crystal  space group  system  theory  remark  result
wurtzite AlN  P63mc  Ge on Al's site next to Zn on Al's site, charge -1, spin 1/2, about C1 symmetry, nucleus: N with 3 Al at 1.87 to 1.89 Å and 1 Ge at 2.00 Å, 2.0 Å from the atom with the most spin  HSE06 hybrid DFT  this charge is never the stable one  a_iso(¹⁴N) 71.9 MHz; ¹⁴N dipolar HFCC A_dip (A∥ = A_iso + 2A_dip) 5.34 MHz; ¹⁴N quadrupole coupling constant e²qQ/h 1.42 MHz; nuclear quadrupole coupling asymmetry η 0.32; local spin population from Voronoi analysis 0.128 electrons; s-orbital spin population in the atom's PAW sphere 0.023 electrons
1st TS for Zr-O cleavage with HF2⁻(aq) as the etching species and the Zr(OH)3-OZr(OH)3 cluster standing in for ZrO2  -  3 further explicit waters, etchant at 1 mol/L, a path on which the metal first binds the new group; at this point: Zr-F forms  B3LYP-D4/C-PCM  -  abs(ν_imag) 89 cm⁻¹; angle between the forming bond and the leaving-group bond 71 °
beta-Ga2O3  -  iron–magnesium complex (Fe_{Ga}–Mg_{Ga}), charge 0, spin 2, on the Ga site with 6 O at a mean 2.00 Å and the Ga site with 6 O at a mean 2.00 Å, about C1 symmetry, nucleus: O with 3 Ga at 1.86 to 2.07 Å and 1 Fe at 2.10 Å, 2.1 Å from the atom with the most spin  DD-PBE0 on HSE06 geometries  -  ¹⁷O Fermi contact term -13.3 MHz; anisotropic part b of the ¹⁷O hyperfine interaction (A∥ = a_iso + 2b) -4.42 MHz; ¹⁷O quadrupole coupling constant -2.52 MHz; local spin population from Voronoi analysis 0.095 electrons
cyclic C(CH3)(SiI3)CHCHCHCH adsorbed on the Si-terminated HfSi(210) surface (lattice parameters b < c < a)  -  -  rev-vdW-DF2  an adsorbate has partly split; some starts fell apart, so it may be short-lived  shortest Si–Hf bond length between adsorbate and surface 2.75 Å; shortest silicon-silicon bond from adsorbate to surface 2.79 Å; shortest I–Hf bond length between adsorbate and surface 2.94 Å; shortest C–Hf bond length between adsorbate and surface 2.62 Å; length of the longest C-C bond within the adsorbed species 1.56 Å; length of the C–Si bond in the adsorbed state 2.01 Å